Calculated properties

CdZn3S3Se (Pmm2) was studied in DD-r2SCANH, where its calculated largest eigenvalue gap in the neighborhood of the Fermi level equals 3.064 eV and its calculated energy separation between the highest filled and lowest empty states equals 3.064 eV.
K2N2F(010) surface (C2/m) (5.7 Å film) was studied in r2SCAN, where its mean distance to the closest neighbouring atom equals 2.021 Å, its slab thickness between the outermost nuclei equals 4.072 Å and its minimum nearest-neighbour distance equals 1.148 Å.
V7Sn (I4/mmm) was studied in HSE12s, where its calculated electronic band gap equals 0.00 eV.
A neutral Se vacancy (next to 1 Hg and 3 Zn) in Hg2Zn5Se2Te5 (P1) (28-atom cell, from the pure elements) was studied in HSE06 (remark: doubtful: it includes the strain energy of another functional's geometry), where its defect formation enthalpy ΔH_f equals 2.16 eV.
Pd_Pt (site 1 of 4) in Mg2ZrPt9 (P4/mmm) (1 in 18) was studied in r2SCAN, where its a-axis lattice constant equals 3.968 Å, its lattice parameter c equals 11.81 Å, its doped-site bond distance d_avg, averaged over the 12 nearest neighbours equals 2.816 Å and its change in average atomic volume equals -0.096 %.
I_Te in Sc2TeSe (R3m) (7.69% I) was studied in r2SCAN, where its a-axis lattice constant equals 3.898 Å, its lattice parameter c equals 20.72 Å, its doped-site bond distance d_avg, averaged over the 6 nearest neighbours equals 3.054 Å and its change in average atomic volume equals 0.185 %.
WMo3S4Se4 (Pmm2) was studied in HSE06, where its calculated largest eigenvalue gap in the neighborhood of the Fermi level equals 1.308 eV and its calculated energy separation between the highest filled and lowest empty states equals 1.308 eV.
Within r2SCAN+D3(BJ)+SOC, neutral v_Pt in Y4PtAu3 (Pmm2) (32-atom cell, from the pure elements) (remark: doubtful: it includes the strain energy of another functional's geometry) is found to have a defect formation enthalpy ΔH_f of 2.87 eV.
ScCuOS(11-20) surface (R-3m) (3.6 Å film) was studied in r2SCAN+rVV10, where its ionization potential (IP) equals 5.01 eV.
Neutral v_Rh in Ru3RhPt2 (P3m1) (54-atom cell) was studied in PBEsol, where its average DOS within approximately ±0.4 eV of the Fermi level equals 1.067 states/eV per atom.
Neutral v_Mg in MgAl2Se4 (I-4) (35-atom cell, from the pure elements) was studied in HSE06 (remark: doubtful: it includes the strain energy of another functional's geometry), where its defect formation enthalpy ΔH_f equals 5.44 eV.
The (10-10) surface of YAgAl4Ge2 (R-3m) (3.6 Å film) was studied in HSE06, where its work function φ equals 4.27 eV.
Within r2SCAN, Br substituting for Se (site 1 of 2) in Pd3NiSe6 (R3) (1 in 24) (remark: doubtful) is found to have an average DOS within approximately ±0.4 eV of the Fermi level of 0.488 states/eV per atom.
A (001)-cut slab of LaRuIn4 (about 15 Å thick (on the ordered crystal's own axes), with Sn for the outermost In) was studied in PBEsol, where its average DOS within approximately ±0.2 eV of the Fermi level equals 0.437 states/eV per atom.
The (101) surface of NdFe2Si2 (I4/mmm) (3.7 Å film) was studied in PBEsol, where its specific surface energy equals 2.30 J/m^2.
Sn substituting for Al (site 2 of 4) in Ti7Cu3Al4 (P4mm) (25% Sn) was studied in HSE06, where its average DOS within approximately ±0.4 eV of the Fermi level equals 0.704 states/eV per atom.
Within optPBE-vdW, ScPdNi4 (F-43m) is found to have an average DOS within approximately ±0.4 eV of the Fermi level of 1.337 states/eV per atom.
Within r2SCAN, neutral Ti_Ni (next to 12 Ni) in TiNi7 (Fm-3m) (32-atom cell) is found to have an average DOS within approximately ±0.4 eV of the Fermi level of 0.855 states/eV per atom, a spin polarisation of the electronic states near the Fermi level of -60.43 %, a total spin moment m_s of the cell of 8.583 μB and a maximum atom-resolved spin moment of 0.907 μB.
Cu_Pd in Co2Pd (I4/mmm) (11.1% Cu) was studied in PBEsol, where its average DOS within approximately ±0.4 eV of the Fermi level equals 1.008 states/eV per atom, its spin polarisation of the electronic states near the Fermi level equals -59.88 %, its total spin moment m_s of the cell equals 33.07 μB and its maximum atom-resolved spin moment equals 1.719 μB.
Within HSE06, Se4TeO (C2) is found to have a median energy of optical transitions of 3.502 eV.
NiAgCu2(100) surface (I4/mmm) (7.5 Å film) was studied in r2SCAN (remark: doubtful), where its average DOS within approximately ±0.2 eV of the Fermi level equals 0.567 states/eV per atom.
Neutral v_Si in Ge3SiC4 (P-6m2) (32-atom cell, from the pure elements) was studied in r2SCAN+D3(BJ), where its defect formation enthalpy ΔH_f equals 7.95 eV.
Within PET-OMat-S (machine-learned potential), KFeS3 (R-3m) is found to have a volume per atom of 22.5 Å³/atom.
Within r2SCAN, Bi_Sn in Rh3Sn (I4/mmm) (1 in 8) is found to have a substitutional energy of 1.34 eV.
Neutral v_Au (site 2 of 5) in Au7AgIn6Sn2 (Pmm2) (32-atom cell, from the pure elements) was studied in r2SCAN-L (remark: doubtful: it includes the strain energy of another functional's geometry), where its defect formation enthalpy ΔH_f equals 0.39 eV.
Within SOGGA, Pt3Al2(0001) surface (P63/mmc) (13.0 Å film) (remark: doubtful: it includes the strain energy of another functional's geometry) is found to have a specific surface energy of 1.43 J/m^2.
Hf3TaS2Se6 (P2/m) was studied in HSE06+D3(BJ) (remark: doubtful: it includes the strain energy of another functional's geometry), where its E_form equals -1.42 eV atom⁻¹.
Co5Ga (C2/m) was studied in r2SCAN, where its E_form equals -0.05 eV atom⁻¹.
Within PBEsol, V substituting for W in Ba2WO5 (Pnma) (1 in 4) is found to have a substitutional energy of 1.86 eV.
Within HSE06, NbRhSb(110) surface (F-43m) (4.3 Å film) is found to have a calculated electronic band gap of 0.32 eV.
V3W3N4(110) surface (P4mm) (6.1 Å film) was studied in r2SCAN, where its average DOS within approximately ±0.2 eV of the Fermi level equals 0.592 states/eV per atom.
ZrAuZn2(110) surface (Fm-3m) (6.7 Å film) was studied in TM, where its average DOS within approximately ±0.2 eV of the Fermi level equals 0.612 states/eV per atom.